{"formula": "WHfN2", "sg": "P-6m2", "xc": "PET-OMat-S (machine-learned potential)", "shear modulus (Hill average) [GPa]": 190.1, "Young's modulus (Hill average) [GPa]": 472.6, "elastic constant C11 [GPa]": 561.0, "elastic constant C12 [GPa]": 146.6, "elastic constant C13 [GPa]": 185.6, "elastic constant C33 [GPa]": 608.5}
{"formula": "Hf2Ti3C2N3", "sg": "I4/mmm", "xc": "MACE-MPA-0 (machine-learned potential)", "shear modulus (Hill average) [GPa]": 176.5, "Young's modulus (Hill average) [GPa]": 436.2, "elastic constant C11 [GPa]": 506.0, "elastic constant C12 [GPa]": 171.7, "elastic constant C13 [GPa]": 131.6, "elastic constant C33 [GPa]": 595.4}
{"formula": "Li2AgNbS4", "sg": "P-42m", "xc": "DFT (PBE)", "shear modulus (Hill average) [GPa]": 8.06, "Young's modulus (Hill average) [GPa]": 20.28, "highest zone-centre vibration of the computed cell [cm⁻¹]": 447.6, "Poisson's ratio (Hill average)": 0.259, "longitudinal speed of sound in a polycrystal [km/s]": 3.127, "transverse speed of sound in a polycrystal [km/s]": 1.784}
{"formula": "WTa2Hf3N6", "sg": "P-6", "xc": "SevenNet-0 (machine-learned potential)", "shear modulus (Hill average) [GPa]": 61.44, "Young's modulus (Hill average) [GPa]": 170.5, "elastic constant C11 [GPa]": 291.6, "elastic constant C12 [GPa]": 195.1, "elastic constant C13 [GPa]": 225.2, "elastic constant C33 [GPa]": 479.6}
{"formula": "Ta4CN", "sg": "P21/m", "xc": "PET-OMat-S (machine-learned potential)", "shear modulus (Hill average) [GPa]": 105.3, "Young's modulus (Hill average) [GPa]": 276.9, "highest zone-centre vibration of the computed cell [cm⁻¹]": 657.4, "Poisson's ratio (Hill average)": 0.314, "longitudinal speed of sound in a polycrystal [km/s]": 5.069, "transverse speed of sound in a polycrystal [km/s]": 2.640}
{"formula": "InGa4P2As3", "sg": "R3m", "xc": "SevenNet-0+D3(BJ) (machine-learned potential)", "shear modulus (Hill average) [GPa]": 24.94, "Young's modulus (Hill average) [GPa]": 66.53, "elastic constant C11 [GPa]": 101.0, "elastic constant C12 [GPa]": 49.91, "elastic constant C13 [GPa]": 45.00, "elastic constant C33 [GPa]": 118.9}
{"formula": "ordered AlAs0.75P0.25", "sg": "P-43m", "xc": "GFN1-xTB (tight binding)", "shear modulus (Hill average) [GPa]": 30.47, "Young's modulus (Hill average) [GPa]": 79.60, "highest zone-centre vibration of the computed cell [cm⁻¹]": 386.3, "energy of mixing from AlP and AlAs in the F-43m structure [meV/atom]": -20.07, "Poisson's ratio (Hill average)": 0.306, "Vickers hardness (empirical estimate) [GPa]": 4.600}
{"formula": "MoNbN2", "sg": "P6_3/mmc", "xc": "MACE-MPA-0 (machine-learned potential)", "shear modulus (Hill average) [GPa]": 183.2, "Young's modulus (Hill average) [GPa]": 476.0, "elastic constant C11 [GPa]": 609.8, "elastic constant C12 [GPa]": 252.9, "elastic constant C13 [GPa]": 258.4, "elastic constant C33 [GPa]": 832.0}